First-principles data

Randomly placed As atoms on Cu sites in Cu (copper) (space group Fm-3m, #225) (12.0 for every 100 atomic sites of the perfect crystal) was studied in DFT (PBEsol), where its density of states at the Fermi level equals 0.30 states/(eV atom).
Within PBEsol on rescaled r²SCAN geometries, a free-standing 1.13 nm thick (110) film of MoSi2 (molybdenum disilicide) (space group I4/mmm, #139) (5-atomic-layer slab, ordered Cl adsorption on the top side at a coverage of 5.6 × 10¹⁴ atoms/cm²) is found to have a DOS at E_F per conductor atom of 0.433 states/(eV atom).
Randomly placed interstitial B atoms in Co (cobalt) (space group P6_3/mmc, #194) (12.0 per 100 host sites, ferromagnetic initial configuration) was studied in r²SCAN on PBEsol geometries (remark: from only two cells; many defects may have changed form on relaxing; a cell changed shape, which a film might not allow; this functional tends to overestimate metals' moments), where its density of states at the Fermi level equals 0.76 states/(eV atom).
A free-standing 1.2 nm diameter [110] nanowire of RhAl (rhodium aluminide) (space group Pm-3m, #221) (36 atoms per unit cell, composition Al18Rh18) was studied in r2SCAN meta-GGA (remark: magnetic here, unlike the bulk, perhaps spuriously; another spin state competes), where its density of states at the Fermi level equals 0.471 states/(eV atom).
Randomly placed W atoms on Mo sites in Mo (molybdenum) (space group Im-3m, #229) (25.0 for every 100 atomic sites of the perfect crystal) was studied in LDA on PBEsol geometries, where its density of states at the Fermi level equals 0.54 states/(eV atom).
Randomly placed Al atoms on Si sites in NiSi2 (nickel disilicide) (space group Fm-3m, #225) (defect-to-lattice-site ratio 12.1:100, corresponding to 18% of the silicon positions) was studied in r²SCAN on PBEsol geometries, where its density of states at the Fermi level equals 0.14 states/(eV atom).
Within DFT (PBEsol), randomly placed Re atoms on Ni sites in NiAl (nickel monoaluminide) (space group Pm-3m, #221) (defect-to-lattice-site ratio 2.8:100, corresponding to 6% of the nickel positions) is found to have a density of states at the Fermi level of 0.42 states/(eV atom).
Within r2SCAN meta-GGA, a free-standing 0.61 nm diameter [111] nanowire of HfN (hafnium nitride) (space group Fm-3m, #225) (20 atoms per unit cell, composition Hf10N10) (remark: partly reconstructed from the ideal cut; magnetic here, unlike the bulk, perhaps spuriously; another spin state competes) is found to have a broadened density of states at the Fermi level (E_F in the band gap) of 0.0039 states/(eV atom).
Within LDA on PBEsol geometries, randomly placed Hf atoms on Al sites in RuAl (ruthenium aluminide) (space group Pm-3m, #221) (defect-to-lattice-site ratio 2.8:100, corresponding to 6% of the aluminum positions) is found to have a density of states at the Fermi level of 0.80 states/(eV atom).
A free-standing 0.64 nm diameter [100] nanowire of PdSi (space group Pnma) (12 atoms per repeat, as Pd6Si6) was studied in PBEsol on rescaled r²SCAN geometries, where its broadened density of states at the Fermi level (E_F in the band gap) equals 0.579 states/(eV atom).
Within RPBE on rescaled r²SCAN geometries, a free-standing 0.39 nm thick (111) film of TaC (tantalum carbide) (space group Fm-3m, #225) (3-atomic-layer slab with two Ta-terminated surfaces) is found to have a density of states at the Fermi level of 0.917 states/(eV atom).
A free-standing 0.29 nm thick (110) film of Ta2Si (ditantalum silicide) (space group I4/mcm, #140) (3 atomic layers thick, Ta surface and Si subsurface layers on each side, 0.75 Å apart before relaxation) was studied in RPBE on rescaled r²SCAN geometries (remark: the relaxation wasn't fully converged; functionals differ widely on its moments; another spin state competes), where its density of states at the Fermi level equals 1.19 states/(eV atom).
A free-standing 0.77 nm diameter [111] nanowire of Nb3Al (triniobium aluminide) (space group Pm-3n, #223) (24 atoms per unit cell, composition Al6Nb18) was studied in RPBE on rescaled r²SCAN geometries (remark: functionals differ widely on its moments), where its density of states at the Fermi level equals 1.27 states/(eV atom).
Within PBEsol on rescaled r²SCAN geometries, a free-standing 1.12 nm thick (101) film of CuAl2 (copper dialuminide) (space group I4/mcm, #140) (18 atomic planes, both surfaces ending in Al 0.34 Å above the adjacent Cu plane as cut, ordered N overlayer adsorbed on the upper surface at a coverage of 4.3 atoms nm⁻²) (remark: partly reconstructed from the ideal cut) is found to have a DOS at E_F per conductor atom of 0.374 states/(eV atom).
Within PBEsol on rescaled r²SCAN geometries, a free-standing 1.3 nm thick (0001) film of TaN (space group P-6m2) (9 atomic layers, both faces Ta-terminated, with 6.7 N atoms/nm² adsorbed in an ordered layer on the top face) (remark: a slightly lower magnetic state may exist) is found to have a DOS at E_F per conductor atom of 0.294 states/(eV atom).
Within PBEsol on rescaled r²SCAN geometries, a free-standing 0.85 nm thick (01-12) film of Pt2Al3 (space group P-3m1) (12 atomic layers) is found to have a density of states at the Fermi level of 0.368 states/(eV atom).
Within LDA on PBEsol geometries, randomly placed S atoms on Rh sites in Rh (space group Fm-3m) (12.0 per 100 lattice sites) (remark: many defects may have changed form on relaxing; not fully relaxed) is found to have a density of states at the Fermi level of 1.2 states/(eV atom).
Within r2SCAN meta-GGA, a free-standing 1.91 nm thick (001) film of RhSi (rhodium silicide) (space group Pnma, #62) (24 atomic layers thick, Si surface and Rh subsurface layers on each side, 0.93 Å apart before relaxation) is found to have a density of states at the Fermi level of 0.259 states/(eV atom).
Within DFT (PBEsol), randomly placed interstitial C atoms in Al3Zr (zirconium trialuminide) (space group I4/mmm, #139) (tetragonal D0_23, ratio of defects to lattice sites 5.8:100) is found to have a density of states at the Fermi level of 0.37 states/(eV atom).
Within DFT (PBEsol), randomly placed Zn atoms on Si sites in TiSi2 (titanium disilicide) (space group Fddd, #70) (defect-to-lattice-site ratio 11.9:100, corresponding to 18% of the silicon positions) is found to have a density of states at the Fermi level of 0.58 states/(eV atom).
Within DFT (PBEsol), amorphous Ru65Mo35 (melt-quenched) (remark: a learned potential made the glass) is found to have a density of states at the Fermi level of 0.92 states/(eV atom).
Within DFT (PBEsol), randomly placed Hf atoms on Sc sites in Al3Sc (space group Pm-3m) (2.9 per 100 lattice sites, or 12% of the Sc sites) is found to have a density of states at the Fermi level of 0.33 states/(eV atom).
A free-standing 1.54 nm diameter [110] nanowire of Nb (niobium) (space group Im-3m, #229) (48 atoms per period) was studied in PBEsol on rescaled r²SCAN geometries (remark: functionals differ widely on its moments; its moments gain little, and may vanish with more k-points), where its density of states at the Fermi level equals 1.36 states/(eV atom).
Within r2SCAN meta-GGA, a free-standing 0.43 nm diameter [001] nanowire of Al3Ti (space group I4/mmm) (D022 structure, 8 atoms per repeat, as Al6Ti2) (remark: partly reconstructed from the ideal cut; magnetic here, unlike the bulk, perhaps spuriously; another spin state competes) is found to have a density of states at the Fermi level of 0.392 states/(eV atom).
Within DFT (PBEsol), randomly placed Ta atoms on W sites in W (tungsten) (space group Im-3m, #229) (12.0 for every 100 atomic sites of the perfect crystal) is found to have a density of states at the Fermi level of 0.37 states/(eV atom).
Within LDA on PBEsol geometries, randomly placed Si vacancies in Ni2Si (dinickel silicide) (space group Pnma, #62) (defect concentration 36% on the Si sublattice, 12.0 per 100 sites overall, FM starting configuration) (remark: the lattice partly rebuilt itself on relaxing; not fully relaxed) is found to have a density of states at the Fermi level of 0.68 states/(eV atom).
Within PBEsol on rescaled r²SCAN geometries, a free-standing 3.15 nm thick (100) film of PtAl2 (space group Fm-3m) (21 atomic layers, both faces Al-terminated) is found to have a density of states at the Fermi level of 0.378 states/(eV atom).
Within DFT (PBEsol), randomly placed Cu atoms on Ir sites in Ir (space group Fm-3m) (5.8 per 100 lattice sites) is found to have a density of states at the Fermi level of 0.92 states/(eV atom).
A free-standing 2.05 nm diameter [100] nanowire of TaP (tantalum phosphide) (space group I4_1md, #109) (70 atoms per unit cell, composition Ta35P35) was studied in r2SCAN meta-GGA (remark: partly reconstructed from the ideal cut; magnetic here, unlike the bulk, perhaps spuriously; another spin state competes), where its density of states at the Fermi level equals 0.344 states/(eV atom).
Within LDA on PBEsol geometries, randomly placed F atoms on Si sites in ZrSi2 (space group Cmcm) (5.9 per 100 lattice sites, or 9% of the Si sites) (remark: many defects may have changed form on relaxing) is found to have a density of states at the Fermi level of 0.29 states/(eV atom).
Randomly placed Zn atoms on Ta sites in Ta (space group Im-3m) (3.0 per 100 lattice sites) was studied in LDA on PBEsol geometries, where its density of states at the Fermi level equals 1.2 states/(eV atom).
A free-standing 0.7 nm thick (001) film of Pt2Si (diplatinum silicide) (space group I4/mmm, #139) (5-atomic-layer slab with two Si-terminated surfaces) was studied in RPBE on rescaled r²SCAN geometries, where its density of states at the Fermi level equals 0.416 states/(eV atom).